Simulation summary

With GGA-PBEsol, we obtain for Hf4Ru5In [P4/mmm] (remark: without LO-TO splitting) a highest Γ-point phonon frequency of 226 cm-1.
With PET-OMat-S (machine-learned potential), we obtain for Co2FePt4Ru2 [Cm] (remark: without LO-TO splitting) a highest Γ-point phonon frequency of 218 cm-1.